Relaxed structures from a DFT study of Cd on Mg's site in MgO (Fm-3m)

They can include metastable forms, forms that only their symmetry keeps from distorting, and reference structures, such as a clean host or a free molecule. Many lattices were held, and may come from another functional. Learned potentials proposed many of the starting structures, and made any amorphous part.

A supercell with the defect (1 Cd, 79 Mg and 80 O atoms, charge +1, net moment 1 μB), relaxed in HSE06:
160
Lattice="4.2038 8.4076 -8.4076 8.4076 8.4076 4.2038 8.4076 -8.4076 4.2038" pbc="T T T"
Mg 4.203 6.262 -6.276
O 6.299 6.314 -6.314
Mg 6.362 8.408 -6.293
O 8.389 2.113 -4.205
Mg 10.461 2.121 -4.204
O 2.102 4.204 -4.204
Mg 4.203 4.198 -4.197
O 6.299 4.211 -4.206
Mg 8.398 4.211 -4.205
O 10.509 4.207 -4.204
O 4.202 6.313 -4.205
Mg 6.307 6.306 -4.202
O 8.405 6.307 -4.207
Mg 10.507 6.311 -4.204
O 6.299 8.408 -4.208
Mg 8.417 8.408 -4.201
O 10.512 8.408 -4.202
O 8.405 10.508 -4.206
Mg 10.507 10.504 -4.204
O 10.509 12.608 -4.204
Mg 6.306 0 -2.102
O 8.39 0 -2.095
Mg 10.451 0 -2.089
O 12.61 0 -2.066
O 2.097 2.095 -2.094
Mg 4.217 2.107 -2.102
O 6.306 2.107 -2.102
Mg 8.395 2.106 -2.102
O 10.515 2.095 -2.11
Mg 12.61 2.146 -2.073
O 14.706 2.094 -2.111
O 4.203 4.206 -2.101
Mg 6.306 4.207 -2.102
O 8.408 4.206 -2.103
Mg 10.505 4.211 -2.102
O 12.609 4.209 -2.103
Mg 14.716 4.209 -2.102
O 6.306 6.31 -2.102
Mg 8.408 6.302 -2.109
O 10.508 6.308 -2.102
Mg 12.611 6.312 -2.098
O 14.708 6.304 -2.103
Mg 16.802 6.302 -2.103
Mg 6.306 8.408 -2.102
O 8.407 8.408 -2.111
Mg 10.516 8.408 -2.108
O 12.609 8.408 -2.1
Mg 14.706 8.408 -2.107
Mg 8.408 10.514 -2.109
O 10.508 10.508 -2.102
Mg 12.611 10.503 -2.098
O 14.708 10.511 -2.103
Mg 16.802 10.513 -2.103
Mg 10.504 12.604 -2.102
O 12.609 12.606 -2.103
Mg 14.716 12.606 -2.102
Mg 8.41 8.408 -0.057
Mg 6.312 -2.108 0.001
O 8.411 -2.103 -0.003
Mg 10.505 -2.103 0.003
Cd 0 0 0
O 2.225 0 0
Mg 4.253 0 0.002
O 6.313 0 0.003
Mg 8.399 0 0.004
O 10.514 0 -0.004
Mg 2.151 2.121 0
O 4.222 2.113 0.001
Mg 6.313 2.108 0.001
O 8.411 2.102 -0.002
Mg 10.505 2.103 0.003
O 12.609 2.095 -0.001
Mg 14.715 2.102 0.002
Mg 4.213 4.21 0.001
O 6.312 4.211 0.002
Mg 8.409 4.198 -0.007
O 10.509 4.204 0
Mg 12.61 4.21 0.007
O 14.707 4.196 -0.002
Mg 16.806 4.197 -0.001
Mg 6.304 6.306 -0.002
O 8.409 6.313 0.001
Mg 10.514 6.305 -0.003
O 12.608 6.305 0.002
Mg 14.707 6.3 -0.001
O 16.797 6.294 -0.001
Mg 18.868 6.286 0
O 10.505 8.408 0.004
Mg 12.62 8.408 -0.004
O 14.706 8.408 -0.003
Mg 16.766 8.408 -0.002
O 18.794 8.408 0
Mg 10.514 10.51 -0.003
O 12.608 10.51 0.003
Mg 14.707 10.516 -0.001
Mg 12.609 0 0.057
O 4.204 -4.204 2.102
Mg 6.303 -4.199 2.102
O 8.41 -4.199 2.103
Mg 10.514 -4.197 2.102
Mg 4.217 -2.105 2.103
O 6.311 -2.103 2.103
Mg 8.408 -2.096 2.098
O 10.511 -2.1 2.102
Mg 12.611 -2.106 2.109
O 4.223 0 2.112
Mg 6.313 0 2.107
O 8.41 0 2.1
Mg 10.503 0 2.108
O 12.612 0 2.111
Mg 4.217 2.105 2.103
O 6.311 2.103 2.103
Mg 8.409 2.096 2.098
O 10.511 2.1 2.102
Mg 12.611 2.106 2.109
O 14.713 2.098 2.102
O 4.204 4.204 2.102
Mg 6.303 4.199 2.102
O 8.41 4.198 2.103
Mg 10.514 4.197 2.102
O 12.611 4.202 2.102
Mg 14.713 4.2 2.102
O 16.816 4.201 2.101
O 6.312 6.314 2.111
Mg 8.409 6.262 2.073
O 10.504 6.313 2.11
Mg 12.624 6.301 2.102
O 14.713 6.3 2.102
Mg 16.802 6.301 2.102
O 18.922 6.313 2.094
O 8.408 8.408 2.066
Mg 10.568 8.408 2.089
O 12.63 8.408 2.095
O 8.408 -6.243 4.204
Mg 8.408 -4.152 4.204
O 10.51 -4.201 4.204
O 8.407 -2.095 4.204
Mg 10.511 -2.096 4.204
O 12.614 -2.101 4.206
Mg 8.408 0 4.204
O 10.506 0 4.202
Mg 12.602 0 4.201
O 14.72 0 4.208
O 8.408 2.095 4.204
Mg 10.512 2.096 4.204
O 12.614 2.1 4.206
Mg 14.712 2.102 4.202
O 16.817 2.095 4.205
Mg 8.407 4.153 4.204
O 10.51 4.201 4.204
Mg 12.621 4.197 4.205
O 14.72 4.196 4.206
Mg 16.817 4.21 4.197
O 8.408 6.243 4.204
Mg 10.558 6.287 4.204
O 12.63 6.294 4.205
O 12.593 0 6.296
Mg 14.656 0 6.293
O 14.72 2.094 6.314
Mg 16.816 2.146 6.276
